Simulation summary

With HSE06, we obtain for Ga-site Ni in GaAs (neutral defect with 3 unpaired electrons) (remark: from a small supercell, whose images affect the defect strongly) a d(Ni–As) to the closest As atom of 2.38 Å, a bond-stretching force constant k between Ni and its nearest As neighbor of 5.5 eV/Å², a nickel–arsenic separation for the 2nd through 4th closest neighboring arsenic atoms of 2.38 Å and a radial force constant k_r between Ni and each of the 2nd to 4th closest neighbouring As atoms of 4.6 eV/Å².